Computed values

1. NaCuMgTe2 in P3m1, interstitial H: the study of a defect in HSE06 (with r²SCAN's lattice and size correction) donor level below the CBM (HSE06) 1.61 eV, HSE06 defect acceptor level above the VBM 0.30 eV, deepest defect level from the nearest band edge (HSE06) 0.30 eV, E_f(H_i⁺, EF = E_VBM) from HSE06 referenced to H2(g) 1.52 eV
2. Hf2TaO2N3 in Cmcm, Al on Hf's site: the study of a defect in HSE06 (with r²SCAN's lattice and size correction) donor level below the CBM (HSE06) 2.21 eV, HSE06 defect acceptor level above the VBM 0.81 eV, deepest defect level from the nearest band edge (HSE06) 0.81 eV
3. orthorhombic TiY2O5 in Pnma, No. 62, Ta atom occupying a Ti lattice site: the study of a defect in HSE06 (with r²SCAN's lattice and size correction) donor level below the CBM (HSE06) 0.79 eV, HSE06 defect acceptor level above the VBM 5.11 eV, deepest defect level from the nearest band edge (HSE06) 0.79 eV
4. α-SnSe in Pnma, interstitial H: the study of a defect in HSE06 (with r²SCAN+rVV10's lattice and size correction) donor level below the CBM (HSE06) 0.04 eV, HSE06 defect acceptor level above the VBM 1.00 eV, deepest defect level from the nearest band edge (HSE06) 0.04 eV, E_f(H_i⁺, EF = E_VBM) from HSE06 referenced to H2(g) 1.00 eV